At the sX-LDA level, Ge_P in ordered Ga0.5Al0.5P0.5As0.5 (P3m1) (1 out of 9) shows a computed width of the largest electronic gap close to EF of 1.302 eV and a maximum local spin moment of 0.089 μB.
At the DFT-r2SCAN level, the palladium platinum sulfide PdPt3S8 (C2/m) shows a mean interatomic distance between platinum and its 6 nearest neighbouring atoms of 2.400 Å and a mean interatomic distance between palladium and its 6 nearest neighbouring atoms of 2.416 Å.
According to DFT-PBEsol, the (11-20) surface of potassium gadolinium sulfide KGdS2 (R-3m) (6.1 Å thick film) has an E_vac − E_CBM of 3.0 eV.
At the DFT-r2SCAN level, V_Zn[0] (site 4 of 4) in cadmium zinc sulfide CdZn2S3 (Cm) (periodic cell with 36 atoms) (remark: doubtful: the moment doesn't fit the electron count, so bands are partly filled on this k-mesh) shows a net magnetic moment of the simulation cell (spin only) of 0.982 μB and a maximum local spin moment of 0.164 μB.
According to GFN1-xTB (tight binding), Bi2Te2Se (C2/m) has a volume per atom of 28 Å³/atom.
According to HISS, the KNaPH(11-20) surface (P3m1) (7.4 Å thick film) (remark: doubtful: it includes the strain energy of another functional's geometry) has a surface energy σ of 0.4 J m-2.
According to DFT-r2SCAN, the Cu2HgSiSeTe3(010) surface (Cm) (4.3 Å thick film) (remark: doubtful: the cells may differ in a second way, such as a distortion that only some of them made, so their differences needn't come from the stated change) has a computed minimum vertical band gap of 1.331 eV.
According to GAM, a (010) surface slab of magnesium cadmium zinc telluride MgCdZnTe3 (~9 Å thick, indexed on the ordered crystal's axes) has a computed VBM–CBM gap of 2.0 eV.
At the TASK level, the Rb2TcBr2I4(001) surface (C2/m) (12.6 Å thick film) shows a computed VBM–CBM gap of 0.0 eV.
According to vdW-DF-C09, the intermetallic TiPt2Zn2(001) surface (C2/m) (13.3 Å thick film) has a work function Φ of 4.0 eV.
According to DFT-r2SCAN, the (100) surface of LaRhNiAl2 (P4/nmm) (6.4 Å film) has a surface energy σ of 1.5 J m-2.
According to DFT-r2SCAN, Pd_Ni in Ti3Ni4Ge2Si2 (C2/m) (1 out of 12) has a lattice constant a of 7.388 Å, a b lattice parameter of 12.34 Å, a lattice parameter c of 3.743 Å, an average nearest-neighbor distance at the 10-coordinate dopant site of 2.586 Å and a volume change per atom of 1.440 %.
At the DFT-r2SCAN level, intermetallic Ti2WAl (Fm-3m) shows a lattice constant a of 6.337 Å.
At the HSE06+D3(BJ) level, W_Nb[0] in niobium tungsten sulfide NbWS4 (P1) (periodic cell with 36 atoms) shows a D(E) averaged from about 0.4 eV below to about 0.4 eV above EF of 0.261 states/eV per atom.
At the vdW-DF-cx level, the intermetallic RhNiCuZn(110) surface (F-43m) (6.1 Å thick film) (remark: doubtful: the smearing may have much effect on the result) shows a total magnetic moment per atom of 0.0 μB/atom.
According to DFT-r2SCAN, the (001) surface of indium telluride In2Te (C2/m) (12.4 Å thick film) (remark: doubtful) has a work function Φ of 4.3 eV.
According to DFT-r2SCAN, zincblende AlP (F-43m) has a volume per atom of 21 Å³/atom.
According to DFT-r2SCAN, V_Sb[0] (site 2 of 3) in Ga3AsSb2 (Pmm2) (periodic cell with 24 atoms) has an avg. 1NN radial relaxation around the defect (+ outward, − inward) of -0.272 Å and a displacement d_max of the most displaced host atom of 0.638 Å.
According to r2SCAN+D3(BJ)-ATM, V_Sb[0] (9-fold site) in ordered Cs1.5K0.5AgSb (Pm) (periodic cell with 32 atoms) has a net magnetic moment of the simulation cell (spin only) of 1 μB and a maximum local spin moment of 0.061 μB.
According to DFT-PBEsol, Zr8C4O (P-4m2) has a D(E) averaged from about 0.4 eV below to about 0.4 eV above EF of 0.539 states/eV per atom.
At the DFT-HSE06 level, intermetallic MgTiAu4 (Cmmm) shows a D(E) averaged from about 0.2 eV below to about 0.2 eV above EF of 0.256 states/eV per atom.
At the DFT-HSE06 level, Al_Zr[0] (site 1 of 3) in zirconium chromium aluminum carbide Zr3CrAl2C2 (P3m1) (periodic cell with 32 atoms) shows a D(E) averaged from about 0.4 eV below to about 0.4 eV above EF of 0.268 states/eV per atom, a spin polarisation in the vicinity of the Fermi level of -4.86 %, a net magnetic moment of the simulation cell (spin only) of 8.785 μB and a maximum local spin moment of 2.533 μB.
According to PET-OMAD-S (machine-learned potential), the (001) surface of yttrium platinum germanide YPt4Ge (Pmma) (13.7 Å thick film) has a surface energy σ of 0.9 J m-2.
According to PET-OMat-S (machine-learned potential), the (11-20) surface of corundum-type V2O3 (R-3c) (7.2 Å film) has a surface energy σ of 1.4 J m-2.
At the DFT-HSE06 level, Sc2Ge2Se5 (Cm) shows a computed VBM–CBM gap of 1.4 eV.
At the DFT-r2SCAN level, the intermetallic YCoAl2(001) surface (Cmcm) (14.0 Å thick film) shows a D(E) averaged from about 0.2 eV below to about 0.2 eV above EF of 0.645 states/eV per atom.
At the DFT-PBEsol level, V_Ta[0] in titanium tantalum nitride Ti3TaN (Pm-3m) (40-atom supercell, referenced to the pure elements) shows a defect formation energy of 2.1 eV.
According to DFT-r2SCAN, Te_I in calcium bismuth iodide Ca2BiI (R-3m) (1 out of 7) has a computed width of the largest electronic gap close to EF of 1.203 eV and a computed energy gap between occupied and unoccupied states of 0.000 eV.
At the HSE12s level, the (100) surface of Cd5STe4 (I-4m2) (4.5 Å film) shows a computed VBM–CBM gap of 2.4 eV.
According to rMS-RPBEl, a neutral In-on-Bi antisite in InBiO4 (P2/c) (24-atom cell, from the pure elements) (remark: doubtful: it includes the strain energy of another functional's geometry) has a defect formation energy of 1.0 eV.
According to DFT-PBEsol, intermetallic RuRhPt2Al4 (P4mm) (remark: without LO-TO splitting) has a maximum zone-center phonon frequency (no LO-TO splitting) of 407 cm^-1.
At the rVV10 level, a sheet of Hf3TiBi4 (Pmmn) (2 layers) shows a cleavage energy Ecl of 0.5 J m-2.